Calculated properties

| Formula | Symmetry | System | expt. | Theory | Remark | Result |
|---|---|---|---|---|---|---|
| Ru₄Ni₃ | C2/m, monoclinic | (001) surface plane, slab thickness = 15.2 Å | - | hybrid DFT (HSE06) | - | vacuum work function 4.8 eV |
| TiPtAuCu | I4̄m2, tetragonal | - | - | DFT (PBEsol) | - | ΔEf -0.5 eV per atom |
| AgTeI | C2/m, monoclinic | - | - | DFT (PBEsol) | - | volume 31 Å³/atom |
| Ga5AlAs5Sb | Pm | neutral Ga vacancy (site 4 of 5), 24-atom cell, from the pure elements | - | hybrid DFT (HSE06) | doubtful: it includes the strain energy of another functional's geometry | E_form 2.9 eV |
| rammelsbergite (nickel diarsenide) | - | (100) surface plane, slab thickness = 9.5 Å | bulk NiAs2 (β, rammelsbergite, marcasite type, Pnnm): band gap = 0.05 eV (ceramic, approximate thermal gap from 400-500 K data, sintered sample, resistivity versus temperature) | DFT (LDA) | - | calculated bandgap 0.0 eV |
| InAl2NP2 | Imm2 | - | - | hybrid DFT (HSE06) | - | volume 18 Å³/atom |
| Hf₄VN₄ | I4/m, tetragonal | (100) surface plane, slab thickness = 3.4 Å | - | PET-OMat-S (machine-learned potential) | - | E_surf 1.8 J m-2 |
| AsP₃ | - | Te_As center in a sheet, 1 of 12 replaced | - | TASK | - | calculated largest energy gap near the Fermi level 0.938 eV; calculated energy gap between occupied and unoccupied states 0.938 eV |
| LaPdSi | I4₁md, tetragonal | (110) surface plane, slab thickness = 12.0 Å | - | hybrid DFT (HSE06) | - | calculated bandgap 0.0 eV |
| Hf2Se3Te | P3m1 | neutral Hf vacancy (site 3 of 4), 36-atom cell, from the pure elements | - | r²SCAN+D3(BJ) | doubtful | E_form 4.9 eV |
| BaAg₃Te₃ | R3̄, rhombohedral | I_Te center, 1 of 12 replaced | - | hybrid DFT (HSE06) | - | DOS within ~0.4 eV of EF 0.437 states/eV per atom |
| MgGa₂Al₂ | I4/mmm, tetragonal | (100) surface plane, slab thickness = 6.2 Å | - | HISS | doubtful | vacuum work function 4.5 eV |
| Ti₃HfCN₃ | Amm2, orthorhombic | - | - | mTASK | - | DOS within ~0.4 eV of EF 0.330 states/eV per atom |
| SrCaCo₄Ga₂B₂ | C2, monoclinic | - | - | SCAN+rVV10 | doubtful: it includes the strain energy of another functional's geometry | E_mix (ref. SrCaCo₄Ga₄ and SrCaCo₄B₄, both F222) 104.8 meV/atom |
| ScCr2Pd9 | P4/mmm | neutral Cr-on-Pd antisite (site 3 of 4), 48-atom cell | - | TASK | not the ground state | DOS within ~0.4 eV of EF 0.907 states/eV per atom; near-EF spin polarization 42.27 %; total magnetic moment per cell 33.91 Bohr magnetons; maximum spin magnetic moment on a single atom 3.866 Bohr magnetons |
| MgNiN | P4/mmm, tetragonal | (110) surface plane, slab thickness = 6.6 Å | - | PBEsol+SOC | - | DOS within ~0.2 eV of EF 0.544 states/eV per atom; maximum spin magnetic moment on a single atom 0.299 Bohr magnetons; maximum magnitude of the site-projected orbital moment 0.033 Bohr magnetons |